Within PBEsol, P(O) (site 5 of 6) in Zn3CdMg2O6 [P3m1] (1 out of 18) (remark: doubtful: it includes the strain energy of another functional's geometry) is found to have a substitution energy of 4.34 eV. Within PET-OMAD-S (machine-learned potential), Si substituting for As (site 7 of 7) in SbAs7 [Pm] (1 in 28) (remark: doubtful: it includes the strain energy of another functional's geometry) is found to have a substitution energy of 0.15 eV. Pb(Ga) (site 2 of 2) in AlGaInAs3 [Cm] (1 out of 6) was studied in r2SCAN, where its substitution energy equals 1.75 eV. In(Mo) in ReMoS2Te2 [Imm2] (1 out of 4) was studied in PBE, where its substitution energy equals 1.70 eV. Within revTPSS, As(Se) (site 1 of 3) in MoNbSSe3 [P3m1] (1 out of 12) (remark: doubtful: it includes the strain energy of another functional's geometry) is found to have a substitution energy of 1.53 eV. Within PBEsol, Li(Zn) (site 2 of 3) in ordered Mg0.25Zn0.75O [P3m1] (-2% (0001) epitaxial strain, dopant fraction 1/12) is found to have a substitution energy of 0.43 eV. Within PBEsol, Cl(O) (site 1 of 2) in MgSb2O6 [P42/mnm] (1 out of 24) is found to have a substitution energy of 3.73 eV. Zn(Ga) (site 3 of 3) in ordered In0.25Ga0.75Se [P3m1] (1 out of 12) was studied in PET-OMat-S+D3(BJ) (machine-learned potential), where its substitution energy equals 0.54 eV. Ge substituting for Si (next to 4 Co) in Co2NiSi6 [P-3m1] (1 in 24) was studied in PBEsol, where its substitution energy equals 0.75 eV. Within LDA, As substituting for Se in PbCdSeTe [R3m] (1 in 7) (remark: doubtful: it includes the strain energy of another functional's geometry) is found to have a substitution energy of 1.18 eV. Ge(Ga) in GaIn3Br3 [Pm-3m] (1 out of 4) was studied in LDA, where its substitution energy equals -0.16 eV. Within MACE-MPA-0 (machine-learned potential), Ca substituting for Sr in Sr2HfO4 [Pbam] (1 in 8) is found to have a substitution energy of -0.28 eV. Within MACE-MPA-0 (machine-learned potential), Se substituting for Cl in Cs2HfCl6 [Fm-3m] (1 in 24) is found to have a substitution energy of 2.28 eV. Al(Sn) in SnSi2CGe2 [P3m1] (1 out of 4) was studied in PET-OMat-S (machine-learned potential), where its substitution energy equals -0.70 eV. P(O) (site 1 of 3) in Ta2O5 [Cmmm] (1 out of 20) was studied in PBEsol, where its substitution energy equals 7.26 eV. Within SevenNet-l3i5 (machine-learned potential), F substituting for O (next to 2 Ti) in Ba3TaTi2O9 [P-3m1] (1 in 18) is found to have a substitution energy of -0.09 eV.